Simulation summary

At the MS-PBEl level, Na2AcYS4 (P2/m) (at 1.5 GPa) shows a mean atomic volume of 24.6 Å³ per atom. According to GGA-PBEsol, La3NOS2 (C2/m) (remark: doubtful) has a mh* (harmonic average over directions) of 2.740 m0. At the GGA-PBEsol level, Rb2PdCd2Cl8 (C2/m) shows a mh* (harmonic average over directions) of 2.547 m0 and a maximum zone-centre vibrational frequency of the computational cell of 345.8 cm-1. At the r²SCAN level, La3CuO6 (P2/m) shows an E_f of -2.97 eV atom⁻¹. At the HSE06 level, Ta8Ir (I4/mmm) (on the lattice of V8Ir) shows a calculated band gap of 0.00 eV. According to WC, SrZrO2S (P4mm) has a conduction-band effective mass of 0.49 m0. At the r²SCAN level, AgZnSbO4 (I-4) shows a calculated band gap of 0.74 eV. According to AM05, Ba4SiGeS4Se4 (Pm) (+0.75% uniaxial strain along [010]) has a calculated Eg^dir of 2.188 eV. According to LDA, HfPt3S8 (P-3m1) (remark: doubtful: it relaxed to a cell whose proportions differ from the given one's by over 8%) has a mean atomic volume of 17.9 Å³ per atom. At the LDA level, SrClBr (R-3m) (-1% biaxial strain in the (11-20) plane) shows a mean atomic volume of 28.5 Å³ per atom. According to GGA-PBEsol, Ni2TiAl (Fm-3m) has an average DOS within approximately ±0.2 eV of the Fermi level of 0.854 states/eV per atom and a ⟨vF⟩ of 3.072 10⁵ m/s. According to AM05+SOC, TaNbCrRu (P4mm) has an average DOS within approximately ±0.2 eV of the Fermi level of 0.445 states/eV per atom. At the HSE06 level, Zr4GaSi (I422) (remark: doubtful: it includes the strain energy of another functional's geometry) shows an E_f of -0.70 eV atom⁻¹. At the M08-SO level, Ac4N2TeSeI2 (Cm) shows a calculated band gap of 3.21 eV. According to r²SCAN, Ga5P4Sb (Cm) has a conduction-band effective mass of 0.26 m0. According to GGA-PBEsol, CaYTiPt2 (I-4m2) has an E_f of -0.73 eV atom⁻¹. According to PBEsol+DMFT, CoMn (Pm-3m) has a maximum PM-phase persistent d-shell moment of 3.245 μB and an instantaneous d-shell moment (maximum over sites) of 3.474 μB. According to GGA-PBEsol, Sc7InN8 (Cmmm) has a calculated band gap of 0.35 eV. According to SevenNet-l3i5 (machine-learned potential), CaRhNiSn2 (I-4m2) has a lowest zone-center optical phonon frequency (negative if imaginary) of 18.77 cm-1. At the vdW-DF3-opt1 level, TaNb2S2Se4 (P3m1) (on the lattice of TaPt2S2Se4) shows an average DOS within approximately ±0.2 eV of the Fermi level of 0.805 states/eV per atom. According to r²SCAN0, Ga5AlNP5 (Cm) has a mean atomic volume of 18.4 Å³ per atom. At the GGA-PBEsol level, Mn5Pb (Cmmm) shows an isotropic aggregate VP of 5.408 km/s, a polycrystalline transverse sound velocity of 2.992 km/s and a ΘD (elastic) of 425.3 K. At the TPSS level, La2Rh4ZnGe3 (P-4m2) shows an average DOS within approximately ±0.2 eV of the Fermi level of 0.678 states/eV per atom. According to MACE-MPA-0+D3(BJ) (machine-learned potential), Ag2InAlO4 (P-3m1) has a lowest zone-center optical phonon frequency (negative if imaginary) of 41.16 cm-1.